Pd8Ge3Si in Pmm2, at 8 GPa
functional: GGA-PBEsol
mean atomic volume: 13.9 A^3/atom